Computed values

crystal; space group; functional; remark; energy of mixing from Al4SiO8 and Ga4SiO8 in the C2/m structure [meV/atom]
Al3GaSiO8; Cm; DFT-HSE06; doubtful: it includes the strain energy of another functional's geometry; 10.40